DFT results

According to r²SCAN+rVV10, a shorted capacitor of polar (Pca21) HfO2 (001) between Ru(0001) electrodes (8 cation planes thick, hcp Ru strained to fit the film, abrupt single-domain model, polarization counted from cubic fluorite, polarized from bottom to top, with one O moved from the film's outermost layer into the electrode at the bottom interface, one per 79 Å², neutral cell) (remark: not checked against measurements; the electrode is strained by up to 6.4%; the moved atom left the layer that it was put in) has a minimum vacancy–ruthenium separation after structural relaxation of 1.84 Å, a minimum vacancy–oxygen separation after structural relaxation of 2.12 Å, a minimum vacancy–hafnium separation after structural relaxation of 2.22 Å, an optimized distance between the moved O and the nearest Ru atom of 1.98 Å and a distance from the moved O to the nearest O (after relaxation) of 2.50 Å.